With HSE06, we obtain for C12H12MnN10O2 [No. 14] a theoretical band-gap energy of 3.17 eV.
With r²SCAN, we obtain for Zr3PN6 [No. 36] a theoretical band-gap energy of 0.00 eV.
With HSE06, we obtain for CrVSe3 [No. 148] a theoretical band-gap energy of 0.51 eV.
With HSE06, we obtain for tetragonal NaTaO3 [P4/mbm] a theoretical band-gap energy of 3.79 eV. In experiments on NaTaO3 (perovskite, Pnma), the band gap is 4.0 eV (approximate).
With r²SCAN, we obtain for Sc2RhIrGa4 [Amm2] a theoretical band-gap energy of 0.00 eV.
Calculations on Cs2LiSbBr6 [No. 225] with HSE06 yield a theoretical band-gap energy of 2.99 eV.
Calculations on RhSbS [No. 61] with r²SCAN yield a theoretical band-gap energy of 0.99 eV.
Calculations on CsBa2Cr2F11 [I4/mmm] with HSE06 yield a theoretical band-gap energy of 5.89 eV.
With HSE06, we obtain for Ce2ICl5 [No. 6] a theoretical band-gap energy of 4.22 eV.
Calculations on SrGeWO6 [No. 149] with HSE06 yield a theoretical band-gap energy of 4.05 eV.
Calculations on Sc2CSe [No. 194] with HSE06 yield a theoretical band-gap energy of 0.00 eV.
Calculations on NaZnPO4 [I-4] with r²SCAN yield a theoretical band-gap energy of 4.69 eV.
Calculations on NaCaVCl6 [No. 163] with r2SCAN+U+rVV10 yield a theoretical band-gap energy of 1.53 eV.
With HSE06, we obtain for YAg(SO4)2 [No. 148] a theoretical band-gap energy of 5.67 eV.
With r2SCAN+rVV10, we obtain for CaLa2CoBi [No. 123] a theoretical band-gap energy of 0.00 eV.
With r2SCAN+rVV10, we obtain for Rb3NdBi2S6 [No. 12] (remark: 4f levels left out) a theoretical band-gap energy of 2.52 eV.
Calculations on YIrAl [Pbcm] with r²SCAN yield a theoretical band-gap energy of 0.00 eV.
Calculations on VP2O7 [No. 43] with HSE06 yield a theoretical band-gap energy of 4.24 eV.
Calculations on calcium erbium sulfide [No. 62] with HSE06 (remark: 4f levels left out) yield a theoretical band-gap energy of 2.43 eV.
Calculations on Ti3Cu4Si6 [I4/mmm] with r²SCAN yield a theoretical band-gap energy of 0.00 eV.
Calculations on Cs2AuCl5 [No. 107] with HSE06 yield a theoretical band-gap energy of 1.71 eV.
With HSE06, we obtain for C10H8N2O7P2Sn3 [P-1] a theoretical band-gap energy of 2.69 eV.
With HSE06, we obtain for K3Ce2YS6 [No. 12] a theoretical band-gap energy of 2.94 eV.
With HSE06, we obtain for Cs2TiI4F2 [No. 12] a theoretical band-gap energy of 1.76 eV.